{"compound": "amorphous SiO2 surface bearing 4.1 OH groups per nm²", "system": "reaction O-[C4H12NSi]* + HfI4 → O-HfI3* + [C4H12NSi]I at a full inhibitor layer of bis(dimethylamino)dimethylsilane (bound by SiMe2(NMe2)2 + H* → SiC4H12N* + C2H7N; 2.1 per nm²), less one molecule per cell,, lateral cell area: 1.45 nm²", "method": "r²SCAN+rVV10", "remark": "one patch of a glass that a learned potential made; the reference layer relaxed to a lower form; the slab has a lower form", "dTS(Si–I), reacting atoms [Å]": 3.14, "dTS(Hf–O), reacting atoms [Å]": 2.21, "dTS(Si–O), reacting atoms [Å]": 2.21, "dTS(Hf–I), reacting atoms [Å]": 2.83}